First-principles data

We ran DFT-PBEsol on the (110) surface plane of NiO2F (No. 20) (4.0 Å thick layer) and found that its mean nearest-neighbour distance is 1.583 Å, its vertical distance between the film's topmost and bottommost nuclei is 3.081 Å and its closest atom–atom distance is 1.343 Å.